First-principles data

Zr2MnNi3 [No. 194] / r²SCAN / mean Bader basin volume (Zr): 14.3 Å³ / mean Bader basin volume (Mn): 13.2 Å³ / mean Bader basin volume (Ni): 14.9 Å³
V4Mn5Ru [P4/mmm] / r²SCAN / states at the Fermi level: 0.65 per eV per atom